Simulation summary

RPBE run on isolated Nb adatom at the B-type step (triangular microfacet) on Ir(111) finished: total-energy difference, adatom at the base of the step minus adatom on the terrace = -0.754 eV